DFT results

At the scalar-relativistic Hartree-Fock level, a free pair of neutral helium and niobium atoms (lowest electronic state found, head-on collision, vs. center-of-mass energy) (remark: not checked against measurements) shows an internuclear separation at closest approach for E = 1 eV of 1.686 Å, an internuclear separation at closest approach for E = 3 eV of 1.443 Å, an internuclear separation at closest approach for E = 10 eV of 1.176 Å, an internuclear separation at closest approach for E = 30 eV of 0.916 Å, an internuclear separation at closest approach for E = 100 eV of 0.643 Å and an internuclear separation at closest approach for E = 300 eV of 0.4433 Å.

At the scalar-relativistic r2SCAN level, an isolated pair of neutral N and Co atoms (lowest electronic state found, head-on collision, by centre-of-mass energy) (remark: not checked against measurements) shows an internuclear separation at closest approach for E = 1000 eV of 0.3599 Å and an internuclear separation at closest approach for E = 3000 eV of 0.2235 Å.

At the scalar-relativistic LDA level, a free pair of neutral barium and iridium atoms (lowest electronic state found, head-on collision, vs. center-of-mass energy) (remark: not checked against measurements; lacks spin-orbit coupling, which matters here) shows an internuclear separation at closest approach for E = 1 eV of 1.778 Å, an internuclear separation at closest approach for E = 3 eV of 1.734 Å, an internuclear separation at closest approach for E = 10 eV of 1.631 Å, an internuclear separation at closest approach for E = 30 eV of 1.471 Å and an internuclear separation at closest approach for E = 100 eV of 1.242 Å.

At the scalar-relativistic LDA level, a free pair of neutral silver and tin atoms (lowest electronic state found, head-on collision, vs. center-of-mass energy) (remark: not checked against measurements) shows an internuclear separation at closest approach for E = 1 eV of 1.951 Å, an internuclear separation at closest approach for E = 3 eV of 1.865 Å, an internuclear separation at closest approach for E = 10 eV of 1.694 Å, an internuclear separation at closest approach for E = 30 eV of 1.483 Å, an internuclear separation at closest approach for E = 100 eV of 1.221 Å and an internuclear separation at closest approach for E = 300 eV of 0.969 Å.

At the scalar-relativistic MP2 level, a free pair of neutral barium and gold atoms (lowest electronic state found, head-on collision, vs. center-of-mass energy) (remark: not checked against measurements) shows an internuclear separation at closest approach for E = 1 eV of 2.077 Å, an internuclear separation at closest approach for E = 3 eV of 1.980 Å, an internuclear separation at closest approach for E = 10 eV of 1.790 Å, an internuclear separation at closest approach for E = 30 eV of 1.557 Å, an internuclear separation at closest approach for E = 100 eV of 1.282 Å and an internuclear separation at closest approach for E = 300 eV of 1.037 Å.

According to scalar-relativistic MP2, a free pair of neutral magnesium and palladium atoms (lowest electronic state found, head-on collision, vs. center-of-mass energy) (remark: not checked against measurements) has an internuclear separation at closest approach for E = 1 eV of 1.774 Å, an internuclear separation at closest approach for E = 3 eV of 1.661 Å, an internuclear separation at closest approach for E = 10 eV of 1.463 Å, an internuclear separation at closest approach for E = 30 eV of 1.242 Å, an internuclear separation at closest approach for E = 100 eV of 0.986 Å and an internuclear separation at closest approach for E = 300 eV of 0.740 Å.

According to scalar-relativistic CCSD(T), a free pair of neutral ruthenium and tellurium atoms (lowest electronic state found, head-on collision, vs. center-of-mass energy) (remark: not checked against measurements) has an internuclear separation at closest approach for E = 1 eV of 1.925 Å, an internuclear separation at closest approach for E = 3 eV of 1.848 Å, an internuclear separation at closest approach for E = 10 eV of 1.690 Å, an internuclear separation at closest approach for E = 30 eV of 1.488 Å and an internuclear separation at closest approach for E = 100 eV of 1.226 Å.

According to scalar-relativistic MP2, an isolated pair of neutral N and W atoms (lowest electronic state found, head-on collision, by centre-of-mass energy) (remark: not checked against measurements; lacks spin-orbit coupling, which matters here) has an internuclear separation at closest approach for E = 1 eV of 1.288 Å, an internuclear separation at closest approach for E = 3 eV of 1.256 Å, an internuclear separation at closest approach for E = 10 eV of 1.174 Å, an internuclear separation at closest approach for E = 30 eV of 1.040 Å and an internuclear separation at closest approach for E = 100 eV of 0.848 Å.